formula & case & theory & remark & isotropic hyperfine coupling constant of ¹⁷⁷Hf [MHz] & ¹⁷⁷Hf anisotropic hyperfine parameter b (A∥ = a + 2b) [MHz] \\
\hline
m-HfO2 & substitutional W on the Hf site complexed with substitutional Sn on the Hf site, charge -2, spin 1, about C1 symmetry, nucleus: Hf with 7 O at 2.06 to 2.26 Å, 3.39 Å from the atom with the most spin & hybrid DFT (HSE06) & hardly checked against measurements for such a metal; the isotropic part lacks core polarization & 6.82 & -0.22 \\